With transition-state theory on optB88-vdW//r2SCAN+rVV10 (no better than guessing on published processes), we obtain for the initial uptake of MoCl5 after the inhibitor CF3COOH (100 Pa; a full layer wherever it stays) on bare W(110) vs. amorphous Si3N4 (4.3 nm⁻² NH2, 4.3 nm⁻² NH) (P_prec = 10 Pa) (remark: r2SCAN+rVV10 missed its lab check on sticking probabilities; first steps on ideal surfaces, not a film's selectivity; one patch of a glass that a learned potential made; the limits are for a further step that takes 1 s or no time; the slab has a lower form; this approach missed its lab check on selectivity; uptake on Si3N4 is rough; uptake on W(110) is rough) a lower limit of log10 of the uptake-rate ratio W(110)/Si3N4 at 250 °C of 17.6, a lower limit of log10 of the uptake-rate ratio W(110)/Si3N4 at 400 °C of 11.3, an upper estimate of log10 of the uptake rate on W(110) relative to Si3N4 at 250 °C of 19.0 and an upper estimate of log10 of the uptake rate on W(110) relative to Si3N4 at 400 °C of 16.3.